Calculated properties

Within DFT (r2SCAN), Pb5 S5 Te1 Zn1 (space group No. 8) is found to have an enthalpy of formation of -0.64 eV per atom.

Within hybrid DFT (HSE06), In3GaAsSb3 (space group Pm) is found to have an enthalpy of formation of -0.23 eV per atom.

Within MACE-MPA-0+D3(BJ) (machine-learned potential), ordered InGaTe2.5S0.5 (space group No. 8) is found to have an enthalpy of formation of -0.30 eV per atom.

Within DFT-PBEsol, Cu1 Mn1 Ni2 (space group No. 15) (remark: not the ground state) is found to have an enthalpy of formation of 0.06 eV per atom.

CaS2 (space group Immm) was studied in hybrid DFT (HSE06), where its enthalpy of formation equals -1.38 eV per atom.

ordered Zr0.5Ti0.5V5 (space group No. 12) was studied in DFT-PBEsol, where its enthalpy of formation equals 0.09 eV per atom.

Within r2SCAN+D4, ordered In0.8Ga0.2As0.8Sb0.2 (space group No. 160) is found to have an enthalpy of formation of -0.35 eV per atom.

ordered Hg0.5Mg0.5S0.25Te0.5Se0.25 (space group No. 38) was studied in DFT (r2SCAN), where its enthalpy of formation equals -0.73 eV per atom.